Computed values

Task: estimate the r²SCAN result for the (40-3) facet of GaTaAs (space group #12).
Answer: vacuum work function 4.51 eV

Task: estimate the r²SCAN result for Co2Fe3Th (space group #191).
Answer: bulk elastic modulus 141 GPa

Task: estimate the r²SCAN result for Au2Ba2Si (space group #63).
Answer: total magnetic moment per atom 0.00 μB per atom

Task: estimate the HSE result for Bi3Fe5O12 (space group Ia-3d).
Answer: calculated smallest direct band-gap energy Eg,dir 3.18 eV

Task: estimate the r²SCAN result for Pt2Ir3Nb3 (space group #86).
Answer: theoretical density 16.65 g/cm^3, signed distance to the hull of all other phases (positive above) 70 meV/atom, cohesive energy Ec 7.13 eV atom⁻¹ and DOS at EF 0.54 per eV per atom

Task: estimate the r²SCAN result for W8TcSi (space group Pmma).
Answer: formation enthalpy -0.06 eV atom⁻¹

Q: What does r²SCAN give for Cd2InO5B (space group #55)?
A: The total magnetic moment per atom is 0.00 μB per atom.

Task: estimate the r²SCAN+rVV10 result for Y7SbI24 (space group R3).
Answer: mean atomic volume 42.1 Å³ per atom

Q: What does r²SCAN give for Mg3Al2As4 (space group P-42m)?
A: The modulus of elasticity in shear is 37 GPa and the Young's modulus is 93 GPa.

Q: What does r²SCAN+rVV10 give for TlHo3(AsO4)4 (space group Pmmn)?
A: The bulk elastic modulus is 147 GPa.

Q: What does optB86b-vdW give for MgNa2SbI (space group #129)?
A: The total magnetic moment per atom is 0.00 μB per atom.

Q: What does r²SCAN give for Sn6Ir4Sr (space group #121)?
A: The theoretical density is 10.84 g/cm^3, the signed distance to the hull of all other phases (positive above) is -42 meV/atom, the cohesive energy Ec is 4.98 eV atom⁻¹ and the DOS at EF is 0.19 per eV per atom.

Task: estimate the r²SCAN result for the (0001) facet of GaBiTeO6 (space group #163).
Answer: surface energy 0.77 J/m^2

Q: What does r²SCAN+rVV10 give for La4O4SeS2 (space group #38)?
A: The mean atomic volume is 20.3 Å³ per atom.

Task: estimate the r²SCAN result for the (11-20) facet of AlNiY3O7 (space group #173).
Answer: r²SCAN adsorption energy E_ads of molecularly adsorbed CH4 -0.36 eV

Task: estimate the the study of doping limits (r²SCAN, against HSE06's band edges) result for Zn2Ag2Li2GeSiO8 (space group #4).
Answer: n-type pinning energy below the CBM 1.04 eV, p-type pinning level E_pin − E_VBM 0.77 eV and lesser of the p-type doping limit above EV and the n-type doping limit below EC 0.77 eV

Task: estimate the r²SCAN result for SnK4O (space group #216).
Answer: mean atomic volume 34.5 Å³ per atom

Q: What does r²SCAN, against HSE06's band edges give for Zn on In's site in bixbyite In2O3 (space group Ia-3)?
A: The depth ΔE of the deepest defect level from the closer of Ec and Ev is 1.18 eV and the depth of the impurity acceptor level above the top of the valence band is 1.18 eV.

Q: What does r²SCAN give for Hf3Si4AsTe (space group #63)?
A: The formation enthalpy is -0.68 eV atom⁻¹.

Q: What does HSE06+D3 give for WNaO2N (space group #19)?
A: The calculated bandgap is 1.93 eV.

Q: What does r²SCAN+rVV10 give for TaTlK3O3F3 (space group #107)?
A: The mean atomic volume is 17.2 Å³ per atom.

Q: What does r²SCAN give for Th2AlC (space group P63/mmc)?
A: The bulk elastic modulus is 73 GPa.

Task: estimate the r²SCAN result for the (001) facet of Zr8BiTe15 (space group #6) (slab: large).
Answer: Ead of H using r²SCAN -0.16 eV, Ead of N using r²SCAN -1.38 eV and r2SCAN adsorption energy of H relative to that of N 1.22 eV

Q: What does r²SCAN give for Ti4Ta2PtAu3C4 (space group R-3m)?
A: The modulus of elasticity in shear is 84 GPa and the Young's modulus is 221 GPa.

Q: What does r²SCAN give for the (105) surface of MgAl4SiAs6 (space group I-42d) (remark: may be polar)?
A: The surface energy is 0.89 J/m^2.

Task: estimate the r²SCAN result for the (211) facet of PdFeTi2 (space group #225).
Answer: surface energy 2.02 J/m^2

Task: estimate the r²SCAN, from the Fermi surface result for Al6Ni5 (space group #71).
Answer: mean plasma frequency 5.01 eV

Task: estimate the band alignment in G0W0 (on r²SCAN's bands) result for the (0001) facet of InBrF2 (space group #154) (remark: a learned potential puts a cut that couldn't be used 0.06 J/m² lower).
Answer: IP (G0W0) 10.47 eV and G0W0 electron affinity of the most stable surface 6.32 eV

Q: What does r²SCAN, against HSE06's band edges give for the point defect Ni_Cu in CuLi5S3 (space group #15)?
A: The donor depth below Ec is 2.37 eV, the acceptor ionisation energy (EA − EV) is 2.51 eV, the depth ΔE of the deepest defect level from the closer of Ec and Ev is 1.09 eV, the acceptor-related photoluminescence band maximum ħω_max is 1.96 eV and the classical barrier for nonradiative carrier capture is 2.35 eV.

Task: estimate the r²SCAN result for a neutral O vacancy in KSr15Ir8Ta8O48 (space group R3) (O-rich).
Answer: ΔEf 3.60 eV

Q: What does r²SCAN+rVV10 give for MgLu3As3Te (space group #129)?
A: The calculated bandgap is 0.00 eV.

Q: What does r²SCAN give for CdCa4O5 (space group #12)?
A: The theoretical density is 4.31 g/cm^3, the signed distance to the hull of all other phases (positive above) is 1 meV/atom and the cohesive energy Ec is 5.20 eV atom⁻¹.